{"formula": "Cu₃SiSe₄", "sg": "No. 121", "xc": "r2SCAN+rVV10", "shear modulus of elasticity [GPa]": 26, "elastic modulus [GPa]": 71}
{"formula": "V₂SiO₄", "sg": "No. 74", "xc": "DFT-HSE06", "theoretical energy gap [eV]": 2.73}
{"formula": "ordered Rb₀.₅K₀.₅AlTaO₃F₃", "sg": "No. 44", "xc": "DFT-HSE06", "theoretical min. direct gap [eV]": 5.93}
{"formula": "Zn₂P₂S₆", "sg": "No. 15", "xc": "r2SCAN+rVV10", "theoretical energy gap [eV]": 3.04, "lab value": "Zn2P2S6 (C2/m): optical gap 3.4 eV"}
{"formula": "Y₃Hf₄N₈", "sg": "No. 166", "xc": "DFT-r2SCAN", "E_f [eV atom⁻¹]": -1.88}
{"formula": "β-NbPd₃", "xc": "DFT-r2SCAN", "bulk modulus B0 [GPa]": 216}
{"formula": "Zr₃₀Ag₅In₁₂Ga(110) surface", "sg": "No. 97", "xc": "DFT-r2SCAN", "surface formation energy [J/m^2]": 1.52}
{"formula": "Mg₂TlSn₂As₅", "sg": "No. 5", "xc": "DFT-r2SCAN", "E_f [eV atom⁻¹]": -0.30}
{"formula": "Al₂Te₃", "sg": "No. 36", "xc": "DFT-r2SCAN", "shear modulus of elasticity [GPa]": 17, "elastic modulus [GPa]": 42}
{"formula": "Zr31RuO64", "sg": "P-42m", "xc": "DFT-HSE06", "theoretical Eg (with SOC) [eV]": 3.41}
{"formula": "Ti₈C₇N(100) surface", "sg": "No. 225", "case": "slab: large", "xc": "DFT-r2SCAN", "ΔE_H* (r2SCAN) [eV]": -0.36}
{"formula": "BaPa₂Re₂N₈", "sg": "No. 51", "xc": "r2SCAN+rVV10", "remark": "the magnetic order is undecided", "magnetic moment per atom [μ_B/atom]": 0.00}
{"formula": "BiInO₂F₂", "sg": "No. 13", "xc": "G₀W₀@r2SCAN (with r2SCAN's spin-orbit coupling added)", "theoretical minimum direct band gap (G0W0+SOC) [eV]": 4.20, "theoretical difference between the direct and fundamental band gaps (G0W0+SOC) [eV]": 0.03}
{"formula": "HfTa₂O₇", "sg": "No. 15", "xc": "DFT-r2SCAN", "E_f [eV atom⁻¹]": -3.29}
{"formula": "W₃GaSi₅(201̄) surface", "sg": "No. 5", "xc": "DFT-r2SCAN", "workfunction [eV]": 4.47}
{"formula": "Mg₂Ru", "sg": "No. 189", "xc": "DFT-r2SCAN", "mean atomic volume [Å³/atom]": 16.3}